First-principles data

r2SCAN on HSE06 geometries predicts that Sn on Si's site in alpha-quartz SiO2 in P3221 (charge -1, spin 1/2, about C1 symmetry, nucleus: O with 1 Si at 1.59 Å and 1 Sn at 2.07 Å, 2.07 Å from the atom with the most spin) (remark: a lower, rearranged state exists) has a ¹⁷O C_Q of 3.53 MHz and an atomic spin population (Voronoi partitioning) of 0.189 electrons. r2SCAN on HSE06 geometries gives Mg on Hf's site next to interstitial H in monoclinic HfO2 in P21/c (charge 0, spin 1/2, about C1 symmetry, nucleus: O with 1 Mg at 2.13 Å and 3 Hf at 2.14 to 2.22 Å, 2.6 Å from the atom with the most spin) (remark: this charge is never the stable one) a ¹⁷O C_Q of 0.80 MHz and an atomic spin population (Voronoi partitioning) of 0.033 electrons.